Computed values

We ran rev-vdW-DF2 on Sb_Ta in Ta(110) (site depth 2.2 Å) and found that its height of Sb above the clean surface's top atoms is -2.32 Å, its displacement of Sb from the lattice site is 0.08 Å, its distance from Sb to the nearest Ta is 2.89 Å, its Bader charge of Sb is -0.74 e and its largest displacement of a host atom is 0.10 Å.
We ran rev-vdW-DF2 on Sb substituting for one Si atom in the outermost atomic layer of Si-terminated Mo₃Si(110) and found that its height of Sb above the clean surface's top atoms is 0.47 Å, its displacement of Sb from the lattice site is 0.48 Å, its distance from Sb to the nearest Mo is 2.83 Å, its Bader charge of Sb is -0.35 e and its largest displacement of a host atom is 0.11 Å.
When substitutional Sb at a lattice site 0.7 Å below the stepped Ir(211) surface (Sb moves off-site on relaxation) is calculated with rev-vdW-DF2 (remark: metastable, as the impurity lies lower away from the site), the height of Sb above the clean surface's top atoms is 0.32 Å, the displacement of Sb from the lattice site is 1.12 Å, the distance from Sb to the nearest Ir is 2.82 Å, the Bader charge of Sb is 0.61 e and the largest displacement of a host atom is 0.13 Å.
We ran rev-vdW-DF2 on the Si-terminated TaSi₂(101̄2) slab with Sb substituted at one Si site 4.2 Å below the surface and found that its height of Sb above the clean surface's top atoms is -4.09 Å, its displacement of Sb from the lattice site is 0.07 Å, its distance from Sb to the nearest Ta is 2.70 Å, its distance from Sb to the nearest Si is 2.71 Å, its Bader charge of Sb is -0.35 e and its largest displacement of a host atom is 0.18 Å.
When Sb_Nb in Nb(110) (site depth 2.2 Å) is calculated with rev-vdW-DF2, the height of Sb above the clean surface's top atoms is -2.28 Å, the displacement of Sb from the lattice site is 0.04 Å, the distance from Sb to the nearest Nb is 2.89 Å, the Bader charge of Sb is -0.78 e and the largest displacement of a host atom is 0.10 Å.
When one Sb atom filling a single Al vacancy 4.9 Å beneath the Al/Sc-terminated (111) facet of Al₃Sc is calculated with rev-vdW-DF2, the height of Sb above the clean surface's top atoms is -4.89 Å, the displacement of Sb from the lattice site is 0.03 Å, the distance from Sb to the nearest Sc is 2.88 Å, the distance from Sb to the nearest Al is 2.98 Å, the Bader charge of Sb is -1.34 e and the largest displacement of a host atom is 0.17 Å.